Compound & Space group & System & Functional & Result & observed \\
\hline
CsPSO$_6$ & P2$_1$/m & - & r2SCAN & E$_f$ -1.86 eV per atom & - \\
ScHfFe$_4$ & F-43m & transition: Curie & PBE linear response, Monte Carlo & Curie point from linear-response theory 825 K & - \\
K$_4$I$_3$Br & Pm-3m & - & r2SCAN+rVV10 & D$_{calc}$ 3.11 g/cm³; signed distance to the hull of all other phases (positive above) 14 meV atom⁻¹; crystal binding energy relative to isolated atoms 2.94 eV per atom & - \\
Na$_2$FeBr$_4$ & Cmmm & - & r2SCAN+U & E$_f$ -1.38 eV per atom & - \\
Na$_2$Hg$_2$O$_3$ & Imm2 & - & HSE06 & computed smallest direct band-gap energy E$_g$,dir 3.15 eV & - \\
ScBC & P-6m2 & - & r2SCAN & cell volume per atom 8.9 Å^3/atom & - \\
LiBeN & P2$_1$3 & - & PET-MAD, harmonic (on a structure that the potential relaxed and DFT didn't) & minimum optical mode frequency at Γ from a machine-learning force field (MLFF, imaginary modes negative) 324 cm^-1; ML-potential frequency of the top Gamma-point phonon excluding the LO shift 899 cm^-1; MLIP-predicted frequency of the softest cell-doubling mode (negative for an unstable mode) 218 cm^-1; most negative phonon frequency (MLIP, 0 if no imaginary modes) 0 cm^-1; MLIP maximum phonon frequency 975 cm^-1; MLIP-predicted mean phonon wavenumber 549 cm^-1 & - \\
BaCu$_3$P$_3$ & Pm-3n & - & r2SCAN & cell volume per atom 18.9 Å^3/atom & - \\
LuMoO$_4$(OH) & P2$_1$/c & gap: HSE06, wavelength: 589, thickness: 500 & an independent-particle absorption spectrum (r2SCAN, shifted to HSE06's gap) & computed absorption onset relative to the band gap 0.07 eV; optical constant n at 589 nm 2.09; birefringence at 589 nm 0.066 & - \\
GdNi4B & P6/mmm & - & r2SCAN & magnetization M 1.17 Bohr magnetons per atom & saturation moment per atom = 1.23 μB \\
CrTiF5 & C2/c & - & r2SCAN+U & E$_f$ -3.25 eV per atom & - \\
KOH & R3m & - & r2SCAN+rVV10 & E$_f$ -1.43 eV per atom & KOH (P21/m): formation enthalpy = -103.5 kcal/mol, or -1.496 eV/atom (298 K) \\
LiMnCo$_4$Si$_2$ & I4$_1$/amd & - & r2SCAN & D$_{calc}$ 7.04 g/cm³; signed distance to the hull of all other phases (positive above) 39 meV atom⁻¹; crystal binding energy relative to isolated atoms 4.48 eV per atom; total DOS at the Fermi energy 0.52 per eV per atom & - \\
BaPb$_3$ & Pm-3m & non-spin-polarized & r2SCAN+rVV10 & E$_f$ -0.48 eV per atom & BaPb3 (R-3m): formation enthalpy = -176 kJ/mol, or -0.456 eV/atom \\
BaMn$_3$NiP$_3$ & P4/nmm & - & r2SCAN & maximum on-site magnetic moment 3.64 μB; μ$_{0M}$ 0.00 T; absolute DOS spin polarization at E$_F$ 0.0 %; magnetic energy difference ΔE = E$_{other}$ − E$_{FM}$ (lowest-energy other order) -378 meV per magnetic atom & - \\
Fe9Co17Si6 & Fm-3m & - & r2SCAN & E$_f$ -0.34 eV per atom & - \\